HSE06 ΔSCF on r²SCAN geometries run on monoclinic HfO2, substitutional S impurity at the O site adjacent to a substitutional Ba impurity at the Hf site, charge -2, on the O site with 3 Hf at 2.04 to 2.14 Å, atom: Ba with 6 O at 2.37 to 2.67 Å and 1 S at 2.87 Å, part of the defect (remark: such values missed their lab check, which had only other elements) finished: Ba 3d core-level binding energy shift relative to substitutional Ba on the Hf site in charge state -2 = 0.09 eV